Experimentally, PbTiO3 (macedonite, P4mm) has a formation enthalpy of -1198.7 kJ/mol (298.15 K). We ran rVV10 on cubic PbTiO3 (space group Pm-3m) (started as Pmmm) and found that its ΔEf is -2.54 eV atom⁻¹.
We ran rSCAN on Ti₃CN₂ (space group No. 65) (remark: doubtful: it includes the strain energy of another functional's geometry) and found that its ΔEf is -1.69 eV atom⁻¹.
When Sn4S3Se (space group C2/m) is calculated with SevenNet-l3i5 (machine-learned potential), the ΔEf is -0.41 eV atom⁻¹.
We ran SevenNet-0 (machine-learned potential) on cadmium tin selenide (CdSnSe₂) (space group No. 99) (remark: doubtful: it includes the strain energy of another functional's geometry) and found that its ΔEf is -0.32 eV atom⁻¹.
We ran DFT-PBEsol on NaInGeF6 (space group F-43m) and found that its ΔEf is -2.42 eV atom⁻¹.
When Zr₃Si₃N₈ (space group No. 174) is calculated with PET-OMAD-S (machine-learned potential), the ΔEf is -1.21 eV atom⁻¹.
When the Au-Zn-Al compound AuZn₄Al₅ (space group No. 8) is calculated with PET-OMat-S (machine-learned potential), the ΔEf is 0.00 eV atom⁻¹.
When the Mn-Hg-Pb compound MnHg₂Pb₂ (space group No. 69) is calculated with DFT-PBEsol, the ΔEf is 0.22 eV atom⁻¹.